r2SCAN gives Al-for-Si substitution at the Ru(0001)/Si-terminated CoSi₂(111) CSL interface (one solute atom per 0.86 nm², matched at 7:13 surface cells, rotated by 5.2°, Ru strained by 2% and 2%) (remark: not checked against measurements; an idealized interface, with no sites tried inside the Ru; the conductor would break within itself first) a surface segregation energy of the solute from a substitutional site in bulk CoSi₂ to the Ru fracture surface, negative when segregation is favorable of 1.14 eV.